Mn3Nb6O11 (space group P-3m1) was studied in HSE06, where its calculated minimum vertical gap between the valence and conduction bands equals 1.67 eV.
C₁₃H₇NF₄ (space group P-1) was studied in HSE06+D3, where its calculated minimum vertical gap between the valence and conduction bands equals 3.35 eV, its crystallographic density Dx equals 1.59 g/cm^3 and its energy relative to the most stable decomposition products equals 370 meV atom⁻¹.
Within r²SCAN+U, WFeLaCaO₆ (space group Pc) is found to have a calculated minimum vertical gap between the valence and conduction bands of 1.63 eV.
Within HSE06, antifluorite Rb2O (space group Fm-3m) is found to have a calculated minimum vertical gap between the valence and conduction bands of 3.36 eV and a calculated fundamental gap including spin–orbit effects of 2.68 eV.
ordered MgGe₀.₅Si₀.₅N₂ (space group I-42m) was studied in HSE06, where its calculated minimum vertical gap between the valence and conduction bands equals 3.93 eV.
Within HSE06+D3, AgErTe₂ (space group P-42₁m) (remark: 4f levels left out) is found to have a calculated minimum vertical gap between the valence and conduction bands of 1.42 eV and a calculated fundamental gap including spin–orbit effects of 1.26 eV.
Within HSE06, SrMgF4 (space group Cmc21) is found to have a calculated minimum vertical gap between the valence and conduction bands of 9.15 eV and a calculated fundamental gap including spin–orbit effects of 9.12 eV.
Within HSE06, CuAlSnS4 (space group Imma) is found to have a calculated minimum vertical gap between the valence and conduction bands of 1.52 eV.
Within r²SCAN+U, V₃ZnO₈ (space group Iba2) is found to have a calculated minimum vertical gap between the valence and conduction bands of 1.60 eV.
Within HSE06, InAsTe₃ (space group R3m) is found to have a calculated minimum vertical gap between the valence and conduction bands of 0.82 eV and a calculated fundamental gap including spin–orbit effects of 0.00 eV.
MoTe₂O₇ (space group P2₁/c) was studied in HSE06, where its calculated minimum vertical gap between the valence and conduction bands equals 4.10 eV and its calculated fundamental gap including spin–orbit effects equals 4.02 eV.
Within HSE06, Na2GeO3 (space group Cmc21) is found to have a calculated minimum vertical gap between the valence and conduction bands of 5.16 eV and a calculated fundamental gap including spin–orbit effects of 4.92 eV.
RbNaCdO2 (space group C2/c) was studied in HSE06, where its calculated minimum vertical gap between the valence and conduction bands equals 2.57 eV.
Within HSE06, CrCuTeO₆ (space group Pnn2) is found to have a calculated minimum vertical gap between the valence and conduction bands of 1.04 eV.
cobalt trifluoride (CoF₃) (space group R-3c) was studied in HSE06, where its calculated minimum vertical gap between the valence and conduction bands equals 4.13 eV, its crystallographic density Dx equals 3.70 g/cm^3 and its energy relative to the most stable decomposition products equals -165 meV atom⁻¹. Measurements on it find a density of 3.88 g/cm³ (hexagonal).
Within HSE06, GeAs4Se8 (space group F-43m) is found to have a calculated minimum vertical gap between the valence and conduction bands of 1.49 eV.
Within HSE06, CaLiBr₃ (space group P2₁/m) is found to have a calculated minimum vertical gap between the valence and conduction bands of 5.97 eV and a calculated fundamental gap including spin–orbit effects of 5.84 eV.
RuNdBa₂O₆ (space group C2/m) was studied in HSE06 (remark: 4f levels left out), where its calculated minimum vertical gap between the valence and conduction bands equals 2.44 eV.
Li₂NiC₂O₆ (space group P2₁/c) was studied in HSE06, where its calculated minimum vertical gap between the valence and conduction bands equals 6.02 eV.
Within HSE06, MgNaBO₃ (space group C2/c) is found to have a calculated minimum vertical gap between the valence and conduction bands of 5.66 eV.
GaZn₂CuTe₄ (space group I-42m) was studied in HSE06, where its calculated minimum vertical gap between the valence and conduction bands equals 1.70 eV.
strontium indate (SrIn₂O₄) (space group Fd-3m) was studied in HSE06, where its calculated minimum vertical gap between the valence and conduction bands equals 3.35 eV. In experiments on SrIn2O4 (tunnel structure, Pnma), the band gap is 3.6 eV.
Within HSE06, hauerite (manganese disulfide) is found to have a calculated minimum vertical gap between the valence and conduction bands of 2.40 eV.
Mn3O4 (space group I41/amd) was studied in r²SCAN+U, where its calculated minimum vertical gap between the valence and conduction bands equals 1.47 eV.